{"formula": "Al4InP3Se3", "sg": "Pmm2", "xc": "LDA", "mean electron effective mass [electron masses]": 0.37}
{"formula": "LiNbO3-type magnesium titanate", "xc": "PBEsol+DMFT", "largest lasting moment of a d shell in the paramagnet [μB]": 0.000, "largest instantaneous moment of a d shell [μB]": 1.171}
{"formula": "Cu3CdZn2Te6", "sg": "P3m1", "xc": "MACE-MPA-0 (machine-learned potential)", "remark": "without LO-TO splitting", "highest zone-center phonon frequency [cm⁻¹]": 175}
{"formula": "Na2CdSiS2Se2", "sg": "Fmm2", "xc": "DD-PBE0", "calculated band gap [eV]": 2.79}
{"formula": "TlSbTeO6", "sg": "P312", "case": "under biaxial strain of -1% in the (0001) plane", "xc": "r2SCAN", "strain normal to the (0001) plane [%]": 0.983}
{"formula": "IrSbTe", "sg": "P213", "xc": "M11", "calculated band gap [eV]": 5.62}
{"formula": "Hf2CN", "sg": "I41/amd", "xc": "WC", "density of states within about 0.2 eV of the Fermi level [states/eV per atom]": 0.213}
{"formula": "SrRhGe3", "sg": "I4mm", "xc": "PET-OMat-S (machine-learned potential)", "remark": "without LO-TO splitting", "highest zone-center phonon frequency [cm⁻¹]": 229}
{"formula": "Mg2TiCd intermetallic", "sg": "P4/mmm", "xc": "HSE06", "remark": "not the ground state", "volume [Å³ per atom]": 20.4}
{"formula": "Y4RuCo intermetallic", "sg": "I422", "xc": "PET-OMat-S (machine-learned potential)", "remark": "without LO-TO splitting", "highest zone-center phonon frequency [cm⁻¹]": 165}
{"formula": "K4IClBr2", "sg": "I-4", "case": "under biaxial strain of +0.75% in the (001) plane", "xc": "HSE06", "calculated band gap [eV]": 4.96}
{"formula": "Sc3Pt2Al intermetallic", "sg": "Immm", "case": "under biaxial strain of -1% in the (001) plane", "xc": "PBEsol", "density of states within about 0.2 eV of the Fermi level [states/eV per atom]": 0.643, "energy relative to the unstrained cell [meV/atom]": 1.852, "mean in-plane stress, positive in tension [GPa]": -1.729}